Computed values

| Compound | System | Method | Remark | Activation energy of the vacancy hop relative to Nb's own (barrier difference less binding) [eV] |
|---|---|---|---|---|
| amorphous Ni60Nb40 with one Nb atom replaced by Na | averaged over the different sites | PBEsol on r²SCAN geometries | the same calculation in r2SCAN missed its lab check; a learned potential made the glass; only 1 site gave a value; sites were chosen for an easy hop of the host's atom | -0.53 |